Calculated properties

MgNiMn3O8 (space group R-3m) was studied in r²SCAN, where its theoretical gap between occupied and unoccupied bands at the sampled k-points (may overestimate the band gap, reported as 0 below 0.1 eV) equals 1.98 eV.
Within PBE, Mn₄PtHg (space group Pmc2₁) is found to have a theoretical gap between occupied and unoccupied bands at the sampled k-points (may overestimate the band gap, reported as 0 below 0.1 eV) of 0.00 eV.
MnCu₄Zn (space group P6₃mc) was studied in PBE, where its theoretical gap between occupied and unoccupied bands at the sampled k-points (may overestimate the band gap, reported as 0 below 0.1 eV) equals 0.00 eV.
Na₅GdO₄ (space group Pmmn) was studied in PBE+U, where its theoretical gap between occupied and unoccupied bands at the sampled k-points (may overestimate the band gap, reported as 0 below 0.1 eV) equals 2.15 eV.
Within PBE+U, Gd₄NSe₃Cl₃ (space group P6₃mc) is found to have a theoretical gap between occupied and unoccupied bands at the sampled k-points (may overestimate the band gap, reported as 0 below 0.1 eV) of 2.72 eV.
Pb₂MnO₃F (space group P4/nmm) was studied in r²SCAN, where its theoretical gap between occupied and unoccupied bands at the sampled k-points (may overestimate the band gap, reported as 0 below 0.1 eV) equals 0.00 eV.
Within PBE, Mo₂FeB₂ (molybdenum iron boride) (space group Pmc2₁) is found to have a theoretical gap between occupied and unoccupied bands at the sampled k-points (may overestimate the band gap, reported as 0 below 0.1 eV) of 0.00 eV.
Ca₂Ni₅Ga₆Al₆ (space group R-3m) was studied in PBE, where its theoretical gap between occupied and unoccupied bands at the sampled k-points (may overestimate the band gap, reported as 0 below 0.1 eV) equals 0.00 eV.